Cl-covered Si(001)-2×1 with rebonded SB steps, reaction SiCl2(g) + Cl* → SiCl3* (insertion in a surface bond) at a surface Si atom that is rebonded to a step, 4.73 nm² cell by HSE06-D3(BJ)//r²SCAN+rVV10 (remark: not checked against measurements) → activation barrier (from the adsorbed state) 0.73 eV, transition-state energy (relative to the separated reactants) -0.17 eV, reverse barrier 1.98 eV, overall barrier (largest rise from any state to a later one) 0.73 eV
hydroxylated α-cristobalite SiO2(101) (single silanols, 4.9 OH/nm²), reaction O-SiH(NMe2)2* + NH2 → O-SiH(NMe2)(NMeCH2)* + NH3 (hydrogen abstraction by a radical; following O-H* + SiH(NMe2)3 → O-SiH(NMe2)2* + HNMe2; the grafted Si is bonded to one O of the surface), 1.63 nm² supercell by HSE06-D3(BJ)//r²SCAN+rVV10 (remark: not checked against measurements; depends by tenths of an eV on whether the radical is hydrogen-bonded; depends on whether the radical takes a hydrogen bond) → activation barrier (from the adsorbed state) 0.24 eV, transition-state energy (relative to the separated reactants) 0.01 eV, reverse barrier (from the adsorbed products) 0.87 eV, overall barrier (largest rise from any state to a later one, desorption included) 0.24 eV